Calculated properties

[SevenNet-0 (machine-learned potential)] rhombohedral Bi (R-3m), (10-11) surface, 18.6 Å film: surface formation energy = 0.19 J/m2; vs expt.: Bi (phase not stated): mean surface energy = 0.55 J/m² (523 K)
[SevenNet-0 (machine-learned potential)] Fe₂PtNi₉(0001) surface (P-3m1, no. 164), thickness t = 6.2 Å: surface formation energy = 1.99 J/m2
[PBE] platinum ditelluride, (10-10)-oriented slab, ~10 Å thick, outermost Te replaced by S: electron work function = 5.69 eV
[AM05] ordered Sn₀.₅Ge₀.₅Se₀.₅Te₀.₅ (R3m, no. 160) (remark: doubtful: it includes the strain energy of another functional's geometry): ΔE_f = -0.24 eV per atom
[LDA] Na₄MnN₂S (P4/mmm, no. 123), neutral antisite sulfur on the nitrogen sublattice, 32-atom supercell, referenced to the pure elements (remark: doubtful: it includes the strain energy of another functional's geometry): formation energy E_f = -0.72 eV
[PBE] zinc-blende Si₀.₅Ge₀.₅: ΔE_f = 0.03 eV per atom
[PET-OMat-S (machine-learned potential)] W₃SeS₅, freestanding sheet (remark: doubtful: the cell and its end members may not have kept one structure): enthalpy of mixing from the two-dimensional end members WSe₂ and WS₂ of the same structure type = -0.968 meV per atom
[LDA] ordered Si₀.₇₅Ge₀.₂₅C (P-43m, no. 215) (remark: doubtful: it includes the strain energy of another functional's geometry): ΔE_mix vs. F-43m SiC and F-43m GeC = 5.438 meV per atom
[r2SCAN] Y2PCl3 (P4/mmm): lattice parameter a = 5.534 Å, unit-cell parameter c = 5.284 Å
[SevenNet-0 (machine-learned potential)] Cs₄Ga₃BSe₁₂ (P1, no. 1): Voigt–Reuss–Hill shear modulus = 2.27 GPa, isotropic Young's modulus in the Voigt–Reuss–Hill (VRH) scheme = 6.32 GPa, highest zone-center phonon frequency of the computed cell = 499.8 1/cm, ΔE_mix vs. P21/c CsBSe₃ and P21/c CsGaSe₃ = 3.071 meV per atom, isotropic Poisson ratio (VRH) = 0.391, aggregate compressional wave velocity V_P = 1.762 km/s
[r2SCAN] gallium nitride, (10-10)-oriented slab, ~14 Å thick, outermost Ga replaced by B: ionization potential = 6.09 eV
[PBE] Na2Mg2SbAs (Pmma), (110) surface, 9.0 Å film: EA = 3.11 eV